Simulation summary

An ordered monolayer of the phosphonic acid C6H2F5O3P (R-PO(OH)2 → RPO3H* + ½ H2, R = pentafluorophenyl) on bare Al(111) (4.15 molecules per nm², 2 per cell) was studied in BEEF-vdW on rev-vdW-DF2 geometries (remark: this kind of calculation missed its lab check; such changes were mostly too negative; a thicker slab binds a little more weakly), where its change in work function on coating equals -0.13 eV.
Within BEEF-vdW on rev-vdW-DF2 geometries, an ordered monolayer of the aminosilane C14H16F17NSi (O-H* + R-SiMe2(NMe2) → O-SiMe2R* + HNMe2, R = 1H,1H,2H,2H-perfluorodecyl) on 4H-SiC(0001), with one OH on each top Si atom (Γ = 2.44 molecules nm⁻², 1/cell) (remark: this kind of calculation missed its lab check; on the hexagonally stacked one of this polytype's two terraces; such changes were mostly too negative; the uncoated slab has two close forms, which differ in work function) is found to have a change in work function on coating (the step in the vacuum level, with no band bending) of 0.48 eV.
Within BEEF-vdW on rev-vdW-DF2 geometries, an ordered monolayer of the amine C8H19N (R-NH2 → RNH2*, R = octyl) on bare Ta(110) substrate (Γ = 4.35 molecules nm⁻², 1/cell) (remark: this kind of calculation missed its lab check; such changes were mostly too negative) is found to have a change in work function on coating of -2.79 eV.
Within r2SCAN+rVV10 on rev-vdW-DF2 geometries, an ordered monolayer of the thiol C12H23F3S (R-SH → RS* + H*, R = 12,12,12-trifluorododecyl, H* on a surface anion) on bare rutile TiO2(110) (2.61 molecules per nm², 1 per cell) (remark: this kind of calculation missed its lab check; sensitive to the slab's thickness; such changes were mostly too negative) is found to have a change in work function on coating (the step in the vacuum level, with no band bending) of -0.28 eV.
Within rev-vdW-DF2, an ordered monolayer of the phosphonic acid C11H23O3P (R-PO(OH)2 → RPO3H* + ½ H2, R = undec-10-enyl) on pristine (110) face of NiAl (Γ = 3.46 molecules nm⁻², 2/cell) (remark: this kind of calculation missed its lab check; such changes were mostly too negative) is found to have a change in work function on coating of -1.43 eV.
An ordered monolayer of the carboxylic acid C13H10O2 (R-COOH → RCOO* + ½ H2, R = biphenyl-4-yl) on bare Pt(111) substrate (Γ = 3.75 molecules nm⁻², 1/cell) was studied in r2SCAN+rVV10 on rev-vdW-DF2 geometries (remark: this kind of calculation missed its lab check; such changes were mostly too negative), where its change in work function on coating equals -1.99 eV.
An ordered monolayer of the alcohol C12H26O (R-OH → RO* + ½ H2, R = dodecyl) on pristine (110) face of RuAl (Γ = 3.19 molecules nm⁻², 2/cell) was studied in BEEF-vdW on rev-vdW-DF2 geometries (remark: this kind of calculation missed its lab check; r2SCAN+rVV10's magnetism here may be an artefact; such changes were mostly too negative), where its change in work function on coating equals -1.58 eV.
An ordered monolayer of the alcohol C4H10O (R-OH → RO* + ½ H2, R = butyl) on bare Ag(111) substrate (Γ = 3.97 molecules nm⁻², 2/cell) was studied in optB88-vdW on rev-vdW-DF2 geometries (remark: this kind of calculation missed its lab check; such changes were mostly too negative; noisy by about 0.05 eV), where its change in work function on coating equals -0.71 eV.